According to r²SCAN+rVV10, a P4mm PbTiO3(001) ferroelectric capacitor with RuO2-terminated SrRuO3(001) top and bottom electrodes in short circuit (abrupt interfaces, cubic perovskite SrRuO3 strained to match a single-domain, PbO-terminated film of 17 cation planes, biaxial film strain -2%) (remark: this method missed its lab check; sensitive to spin; carriers spilled into the film in r2SCAN+rVV10, so barriers and fields reflect a pinned band edge, not the interface; includes any change in the interface's bonding) has a ΔΦB for electrons (P away from electrode − P toward electrode) of 1.85 eV, a Φn(P away from electrode) − Φn(P toward electrode), scaled to a thick film of 2.23 eV and an effective electrode screening length (λ_eff) of 0.089 Å.

At the spin-polarized r²SCAN+rVV10 on geometries relaxed without spin level, a polar Pca2_1 Hf0.5Zr0.5O2(001) slab between the (110) faces of two tungsten electrodes shorted together (8 cation planes thick, ordered alloy, bcc W strained to fit the film, abrupt single-domain model, polarization counted from cubic fluorite, with Y in place of all the outermost cations and 1/2 O removed for each outermost cation at its top interface, at the top electrode) (remark: the same calculation in r2SCAN+rVV10 missed its lab check; includes any change in the interface's bonding) shows a ΔΦB for electrons (P away from electrode − P toward electrode) of 1.61 eV.